First-principles data

[DFT (LDA)] AlMo2Nb2C3 in P63/mmc, no. 194, W atom occupying a Mo lattice site, 25% W: mean density of states in a window of roughly ±0.4 eV centred on EF = 0.460 states/eV per atom
[r2SCAN+rVV10] MnZr5Sb3 in P63/mcm, no. 193, W atom occupying a Zr lattice site (8-fold site), 1 in 20: mean density of states in a window of roughly ±0.4 eV centred on EF = 0.653 states/eV per atom, spin polarization near EF = -9.72 %, total magnetic moment per cell = 10.16 Bohr magnetons, maximum spin magnetic moment on a single atom = 3.296 Bohr magnetons
[rMS-RPBEl] FePtCu2 in P4mm: mean density of states in a window of roughly ±0.4 eV centred on EF = 0.557 states/eV per atom, spin polarization near EF = -36.48 %, maximum spin magnetic moment on a single atom = 2.951 Bohr magnetons
[DFT-r2SCAN] Ga2Pd5YLa in P4/mmm, no. 123, Pb atom occupying a Ga lattice site, 1 in 8: mean density of states in a window of roughly ±0.4 eV centred on EF = 0.458 states/eV per atom
[mBEEF] TaTi3S2Te5Se in Pm, no. 6: mean density of states in a window of roughly ±0.4 eV centred on EF = 0.487 states/eV per atom
[OFR2] Ga2Mo3VC2 in P3m1, no. 156, neutral C-on-Ga antisite (next to 6 Ga and 6 Mo), 32-atom cell: mean density of states in a window of roughly ±0.4 eV centred on EF = 0.575 states/eV per atom
[SOGGA] Sc10Ga3Bi3 in P-62m, neutral Bi-on-Ga antisite, 32-atom cell: mean density of states in a window of roughly ±0.4 eV centred on EF = 0.816 states/eV per atom
[DFT-HSE06] MgZr2Sn in I4/mmm, neutral Mg-on-Sn antisite, 36-atom cell: mean density of states in a window of roughly ±0.4 eV centred on EF = 0.578 states/eV per atom
[HISS] Ga4Au7Y3 in P-1, no. 2, neutral vacancy on the Y sublattice (site 2 of 2), 28-atom cell: mean density of states in a window of roughly ±0.4 eV centred on EF = 0.358 states/eV per atom
[vdW-DF3-opt1] Ir2CuO6 in P42/mnm, F substituting for O (site 1 of 2), 1 in 24: mean density of states in a window of roughly ±0.4 eV centred on EF = 0.680 states/eV per atom
[optB88-vdW] HfScTe4 in P2/m, no. 10, Ti atom occupying a Hf lattice site, 1 in 4: mean density of states in a window of roughly ±0.4 eV centred on EF = 0.400 states/eV per atom
[v2-sregTM] MoTa3As4P4 in Cm, no. 8, Nb atom occupying a Ta lattice site (next to 5 As, 3 P and 3 Ta), 1 in 9: mean density of states in a window of roughly ±0.4 eV centred on EF = 0.301 states/eV per atom
[TM] Pt5S5Se4Te in P3m1, no. 156, neutral Pt-on-Se antisite (site 3 of 4), 45-atom cell: mean density of states in a window of roughly ±0.4 eV centred on EF = 0.212 states/eV per atom
[DFT-HSE06] AgAu9Mg2 in P4/mmm, no. 123, neutral native Ag interstitial, 48-atom cell: mean density of states in a window of roughly ±0.4 eV centred on EF = 0.233 states/eV per atom
[DFT-r2SCAN] Cr3Si-type triniobium aluminide, Lu atom occupying a Nb lattice site, 8.33% Lu: mean density of states in a window of roughly ±0.4 eV centred on EF = 1.099 states/eV per atom
[DFT-PBEsol] hafnium dodecaboride in Fm-3m, no. 225, C atom occupying a B lattice site, 8.33% C: mean density of states in a window of roughly ±0.4 eV centred on EF = 0.116 states/eV per atom
[TASK] NbPtSi in Pnma, Cu substituting for Pt, 1 in 8: mean density of states in a window of roughly ±0.4 eV centred on EF = 0.448 states/eV per atom
[DFT-r2SCAN] LuAgSn in P31m, Bi substituting for Sn (next to 3 Ag and 6 Lu), 1 in 9: mean density of states in a window of roughly ±0.4 eV centred on EF = 0.228 states/eV per atom
[DFT-r2SCAN] MoTaN in P4/nmm, no. 129, Li atom occupying a Mo lattice site, 25% Li: mean density of states in a window of roughly ±0.4 eV centred on EF = 0.389 states/eV per atom
[DFT-PBEsol] TiTaNb2Co8 in P-4m2, neutral Ta-on-Nb antisite, 24-atom cell: mean density of states in a window of roughly ±0.4 eV centred on EF = 1.436 states/eV per atom, spin polarization near EF = -8.42 %, total magnetic moment per cell = 4.578 Bohr magnetons, maximum spin magnetic moment on a single atom = 0.325 Bohr magnetons
[DFT-r2SCAN] LaCu2Sb2Se2O4 in Fmmm, Cd substituting for Cu, 1 in 6 (remark: doubtful: the average over energy may be far from the value at the Fermi level itself, and can even change the other way): mean density of states in a window of roughly ±0.4 eV centred on EF = 0.205 states/eV per atom
[DFT-r2SCAN] Al2Cu2Pt3Pd in Fmm2, no. 42: mean density of states in a window of roughly ±0.4 eV centred on EF = 0.230 states/eV per atom, isotropic shear modulus μ (Hill approximation) = 77.89 GPa, modulus of elasticity (Hill average) = 207.4 GPa, mixing energy relative to Pt2CuAl and Pd2CuAl in the Pmmm structure = -5.450 meV/atom, Poisson's ratio (Hill) = 0.331, polycrystalline longitudinal elastic wave velocity vl = 4.834 km/s
[DFT-PBEsol] CuAuZr in P-6m2, no. 187, Li atom occupying a Cu lattice site, 1 in 12: mean density of states in a window of roughly ±0.4 eV centred on EF = 0.609 states/eV per atom
[MVS] MnYMg14 in P-6m2, no. 187: mean density of states in a window of roughly ±0.4 eV centred on EF = 0.417 states/eV per atom, spin polarization near EF = -10.04 %, maximum spin magnetic moment on a single atom = 4.268 Bohr magnetons
[optB86b-vdW] Hf2Pd in Fd-3m: mean density of states in a window of roughly ±0.4 eV centred on EF = 1.083 states/eV per atom
[DFT-PBEsol] Sn3ZnAg4Sr2 in P-4m2, no. 115, neutral vacancy on the Ag sublattice (site 3 of 3), 30-atom cell: mean density of states in a window of roughly ±0.4 eV centred on EF = 0.468 states/eV per atom
[r2SCAN+SOC] NbIrCu4 in F-43m, neutral Cu-on-Ir antisite, 24-atom cell: mean density of states in a window of roughly ±0.4 eV centred on EF = 0.419 states/eV per atom
[DFT-r2SCAN] Ir7Rh in Fm-3m, Pt substituting for Ir (next to 10 Ir and 2 Rh), 1 in 28: mean density of states in a window of roughly ±0.4 eV centred on EF = 0.957 states/eV per atom
[DFT-PBEsol] CaNi2SiAs in I4mm, neutral Ni vacancy, 25-atom cell: mean density of states in a window of roughly ±0.4 eV centred on EF = 0.595 states/eV per atom
[vdW-DF2] CuSrP in P-6m2, no. 187, Ba atom occupying a Sr lattice site, 1 in 8: mean density of states in a window of roughly ±0.4 eV centred on EF = 0.198 states/eV per atom
[DFT-PBEsol] Ta14WMo in P4/mmm, neutral W-on-Ta antisite (site 4 of 5), 32-atom cell: mean density of states in a window of roughly ±0.4 eV centred on EF = 1.154 states/eV per atom
[TM] Ni3GeSi2 in P21/m, no. 11, neutral vacancy on the Ge sublattice, 24-atom cell: mean density of states in a window of roughly ±0.4 eV centred on EF = 0.281 states/eV per atom